At the HSE06 on r2SCAN geometries level, hexagonal SiC (4H, P6₃mc) with 1.3×10²¹ N atoms/cm³ occupying 2.78% of the C positions (periodic array of neutral dopants, site beside 4 Si (hexagonal), at the undoped r2SCAN lattice, site symmetry 3m, no spin-orbit coupling) (remark: not checked against measurements; another form is close in energy, and other methods may prefer it) shows an E_F − E_CBM of the pure host at equal electron concentration with a homogeneous compensating background charge of 0.384 eV.

At the TASK on r2SCAN geometries level, ZnO (P63mc) with Ti on 2.78% of the Zn sites (1.2×10²¹ cm⁻³) (periodic array of neutral dopants, at the undoped r2SCAN lattice, no spin-orbit coupling) (remark: not checked against measurements; dopant states pin the Fermi level, so the carrier count is an estimate) shows a Fermi level relative to the conduction band minimum in the rigid-band model of the undoped host with the same number of electrons of 1.482 eV and a DOS(E_F) of the pristine host under equivalent rigid-band electron doping of 2.7e+21 per eV per cm³.

According to LAK on r2SCAN geometries, SiGe:P (F-43m, [P] = 1.5×10²¹ cm⁻³, 6.25% of the Si sublattice) (ordered alloy, periodic array of neutral dopants, at the undoped r2SCAN lattice, no spin-orbit coupling) (remark: not checked against measurements; the sampled k-points may miss some valleys) has an E_F − E_CBM of the pure host at equal electron concentration with a homogeneous compensating background charge of 0.348 eV.

At the TASK on r2SCAN geometries level, 3C-SiC (F-43m) with P on 1.56% of the Si sites (7.6×10²⁰ cm⁻³) (periodic array of neutral dopants, at the undoped r2SCAN lattice, no spin-orbit coupling) (remark: not checked against measurements) shows an ε_F − ε_c of 0.444 eV.

According to HSE06 on r2SCAN geometries, the P42/mnm phase of SnO₂ containing 1.1×10²¹ bromine atoms per cm³ in place of 2.08% of its oxygen atoms (periodic array of neutral dopants, at the undoped r2SCAN lattice, site symmetry m, no spin-orbit coupling) (remark: not checked against measurements; another form is close in energy, and other methods may prefer it) has an ε_F − ε_c of 1.352 eV.

At the TASK on r2SCAN geometries level, Sn-doped GaN (P63mc, 6.25% of Ga sites substituted, 2.7×10²¹ cm⁻³) (periodic array of neutral dopants, at the undoped r2SCAN lattice, no spin-orbit coupling) (remark: not checked against measurements) shows a Fermi level relative to the conduction band minimum in the rigid-band model of the undoped host with the same number of electrons of 1.897 eV and a DOS(E_F) of the pristine host under equivalent rigid-band electron doping of 3.5e+21 per eV per cm³.

According to HSE06 on r2SCAN geometries, β-Ga2O3 (C2/m) with Hf on 4.17% of the Ga sites (1.6×10²¹ cm⁻³) (periodic array of neutral dopants, site beside 6 O, at the undoped r2SCAN lattice, site symmetry m, no spin-orbit coupling) (remark: not checked against measurements) has an ε_F − ε_c of 1.396 eV.

At the r²SCAN level, InGaZnO4 (R3m) with Al on 4% of the Zn sites (4.9×10²⁰ cm⁻³) (crystal with Ga and Zn in separate layers, periodic array of neutral dopants, at the undoped r2SCAN lattice, no spin-orbit coupling) (remark: not checked against measurements) shows an ε_F − ε_c of 0.785 eV.

According to TASK on r2SCAN geometries, c-Ge (Fd-3m) at a substitutional Te doping level of 6.8×10²⁰ cm⁻³ (atomic fraction 1.56%) (periodic array of neutral dopants, at the undoped r2SCAN lattice, no spin-orbit coupling, conduction band edge taken at L) (remark: not checked against measurements) has a Fermi level relative to the conduction band minimum in the rigid-band model of the undoped host with the same number of electrons of 0.564 eV and a DOS(E_F) of the pristine host under equivalent rigid-band electron doping of 6.5e+21 per eV per cm³.

At the r²SCAN level, InGaZnO₄ (R3m) with [Zr_Ga] = 4.9×10²⁰ cm⁻³ (4% of all Ga sites) (crystal with Ga and Zn in separate layers, periodic array of neutral dopants, at the undoped r2SCAN lattice, no spin-orbit coupling) (remark: not checked against measurements) shows an E_F − E_CBM of the pure host at equal electron concentration with a homogeneous compensating background charge of 0.789 eV.

At the r²SCAN level, 3C-SiC (space group F-43m) with 0.926% of the Si atoms replaced by Bi (4.5×10²⁰ cm⁻³) (periodic array of neutral dopants, at the undoped r2SCAN lattice, no spin-orbit coupling) (remark: not checked against measurements) shows a Fermi level relative to the conduction band minimum in the rigid-band model of the undoped host with the same number of electrons of 0.305 eV and a DOS(E_F) of the pristine host under equivalent rigid-band electron doping of 2.3e+21 per eV per cm³.

At the r²SCAN level, Si₃Ge:Sb (P-4m2, [Sb] = 2.5×10²⁰ cm⁻³, 0.694% of Si sites) (ordered alloy, periodic array of neutral dopants, site beside 2 Si and 2 Ge, at the undoped r2SCAN lattice, site symmetry mm2, no spin-orbit coupling) (remark: not checked against measurements; another form is close in energy, and other methods may prefer it; the sampled k-points may miss some valleys) shows an ε_F − ε_c of 0.254 eV.

According to LAK on r2SCAN geometries, β-Ga₂O₃ (C2/m) with 4.17% Si occupancy of the Ga sublattice (N_Si = 1.6×10²¹ cm⁻³) (periodic array of neutral dopants, site beside 4 O, at the undoped r2SCAN lattice, site symmetry m, no spin-orbit coupling) (remark: not checked against measurements) has a Fermi level relative to the conduction band minimum in the rigid-band model of the undoped host with the same number of electrons of 1.339 eV and a DOS(E_F) of the pristine host under equivalent rigid-band electron doping of 2.3e+21 per eV per cm³.

According to LAK on r2SCAN geometries, P-doped Ge (Fd-3m, 3.12 at.% substitutional P, 1.4×10²¹ cm⁻³) (periodic array of neutral dopants, at the undoped r2SCAN lattice, no spin-orbit coupling, conduction band edge taken at L) (remark: not checked against measurements) has a Fermi level relative to the conduction band minimum in the rigid-band model of the undoped host with the same number of electrons of 0.487 eV and a DOS(E_F) of the pristine host under equivalent rigid-band electron doping of 7.5e+21 per eV per cm³.

At the TASK on r2SCAN geometries level, Si₃Ge in the P-4m2 structure with 4.17% Sb occupancy of the Si sublattice (1.5×10²¹ cm⁻³) (ordered alloy, periodic array of neutral dopants, site beside 2 Si and 2 Ge, at the undoped r2SCAN lattice, site symmetry mm2, no spin-orbit coupling) (remark: not checked against measurements; another form is close in energy, and other methods may prefer it; the sampled k-points may miss some valleys) shows an ε_F − ε_c of 0.595 eV.

At the r²SCAN level, c-Si (Fd-3m) at a substitutional Bi doping level of 9.2×10²⁰ cm⁻³ (atomic fraction 1.85%) (periodic array of neutral dopants, at the undoped r2SCAN lattice, no spin-orbit coupling) (remark: not checked against measurements) shows an E_F − E_CBM of the pure host at equal electron concentration with a homogeneous compensating background charge of 0.260 eV.